Simulation summary

When a polar o-phase (Pca21) HfO2 (101) film with 8 layers of metal ions and vacuum on both sides (polar axis along c, under -1.5% biaxial strain, clean surfaces labeled by the as-cut polarization) is calculated with r2SCAN+rVV10 (remark: not checked against measurements; the film left that phase as it relaxed, and what it became depends on the search), the separation of cation layers 1 and 2 (layer 1 at the face with positive polarization charge) is 1.669 angstrom, the separation of cation layers 2 and 3 (layer 1 at the face with positive polarization charge) is 1.986 angstrom, the separation of cation layers 3 and 4 (layer 1 at the face with positive polarization charge) is 1.995 angstrom, the separation of cation layers 4 and 5 (layer 1 at the face with positive polarization charge) is 1.933 angstrom, the separation of cation layers 5 and 6 (layer 1 at the face with positive polarization charge) is 1.995 angstrom and the separation of cation layers 6 and 7 (layer 1 at the face with positive polarization charge) is 1.987 angstrom.